Si dangling bond back-bonded to two Si and one O near the HfSiO4/Si(001) interface (0.6 Å into the Si from interface 2, the lower (001) face of Si against HfSiO4, total charge 0, reaction: Si• + H2O → Si-OH + H) was studied in LC-ωPBE (remark: one path at one site in one model; the bonds that change differ from those named; the released atom ends up bonded, not free; not checked against measurements), where its transition-state energy relative to the isolated neutral dangling bond and gas-phase H2O equals 0.67 eV. a Si dangling bond (backed by three Si) near the interface of Al2O3 on Si(001) (0.9 Å into the Si from interface 1, the upper (001) face of Si against Al2O3, total charge 0, reaction: Si• + H2O → Si-OH + H) was studied in RPBE (remark: one path at one site in one model; the bonds that change differ from those named; the released atom ends up bonded, not free; not checked against measurements), where its transition-state energy relative to the isolated neutral dangling bond and gas-phase H2O equals 0.91 eV and its E_FS relative to neutral DB + H2O(g) equals -0.68 eV. a Si dangling bond (backed by two O and one Si) near the interface of SiO2 on Si(110) (1.4 Å into the amorphous SiO2 from interface 1, total charge 0, reaction: Si• + H2O → Si-OH + H) was studied in RPBE (remark: one path at one site in one model; the released atom ends up bonded, not free; an end point may not be fully relaxed; more than one step, with one saddle converged; not checked against measurements), where its transition-state energy relative to the isolated neutral dangling bond and gas-phase H2O equals 0.85 eV. Within HISS, a Si dangling bond with two C back-bonds and one N back-bond near the nitridated SiO2/4H-SiC(11-20) interface (0.6 Å into the 4H-SiC from interface 1, total charge 0, reaction: Si• + H2O → Si-OH + H) (remark: one path at one site in one model; an end point may not be fully relaxed; more than one step, with one saddle converged; not checked against measurements) is found to have a transition-state energy relative to the isolated neutral dangling bond and gas-phase H2O of 1.23 eV. a Ga dangling bond back-bonded to three N atoms near the interface of SiO2 on the polar faces of Al0.25Ga0.75N (0.6 Å into the Al0.25Ga0.75N from interface 1, the metal face, (0001), of Al0.25Ga0.75N against SiO2, total charge 0, reaction: Ga• + H2O → Ga-OH + H) was studied in r2SCAN (remark: one path at one site in one model; the released atom ends up bonded, not free; may include a change elsewhere in the stack; not checked against measurements), where its transition-state energy relative to the isolated neutral dangling bond and gas-phase H2O equals 0.09 eV. Within r2SCAN+rVV10, a Si dangling bond (backed by three Si, a model of the Pb1 centre) near the interface of Si(001)/Si4O5N2 system (1.0 Å into the Si from interface 2, total charge 0, reaction: Si• + H2O → Si-OH + H) (remark: one path at one site in one model; the bonds that change differ from those named; the released atom ends up bonded, not free; not checked against measurements) is found to have a transition-state energy relative to the isolated neutral dangling bond and gas-phase H2O of 0.86 eV and an E_FS relative to neutral DB + H2O(g) of 0.36 eV.